Computed values

When orthorhombic BaSrCa2Bi2S (space group #42) is calculated with PBE0 (remark: doubtful: it includes the strain energy of another functional's geometry), the energy of mixing from Sr2Ca2Bi2S and Ba2Ca2Bi2S in the I4/mmm structure is 1.564 meV/atom.